Calculated properties

Within PBE0-D3(BJ)/SMD//B3LYP-D4, the aqueous cleavage of the Si-O bond of SiF-O at a corner of the cage Si4O6, whose other corners bear H (a cluster model of SiO2) by water (microsolvated by 3 additional waters, in pure water, associative channel) (remark: this method missed its lab check; the change with temperature is unreliable) is found to have a log10 k (Eyring, per bond, k in s⁻¹, 80 °C, pure water) of 6.8 and a log10 k (Eyring, per bond, k in s⁻¹, 160 °C, pure water) of 6.5.